Computed values

crystal  system  theory  remark  log10 of the net rate per site in s⁻¹, ignoring competing reactions (150 °C)  log10 of the net rate per site in s⁻¹, ignoring competing reactions (250 °C)  log10 of the net rate per site in s⁻¹, ignoring competing reactions (350 °C)
bare NiAl(110)  reaction Ru(EtCp)2 → C14H17Ru* + H* (by C-H scission; Ru(EtCp)2 = bis(ethylcyclopentadienyl)ruthenium) at a full inhibitor layer of aniline (bound by aniline → C6H6N* + ½ H2; 4.3 per nm²), less one molecule per cell,, 0.92 nm² cell, gas at 10 Pa  transition-state theory on rev-vdW-DF2//r²SCAN+rVV10  not checked against measurements; assumes that the H is carried off; crowded by its periodic images; with estimated vibrations  -14.1  -11.5  -9.7
bare Ru(0001)  reaction [C5H14NSi]* + Cu(hfac)2 → hfac* + [C5H14NSi]Cu(hfac)* (Cu(hfac)2 = bis(hexafluoroacetylacetonato)copper) at a full inhibitor layer of (dimethylamino)trimethylsilane (bound by SiMe3(NMe2) → SiC5H14N* + ½ H2; 1.9 per nm²), 1.57 nm² cell, gas at 10 Pa  transition-state theory on optB88-vdW//r²SCAN+rVV10  not checked against measurements; from a constrained structure, not a true saddle; the adsorbed precursor is ionized, so this holds only at about one per cell; the product can fall back, so it assumes a further step that takes 1 s; with estimated vibrations  2.6  1.6  -1.3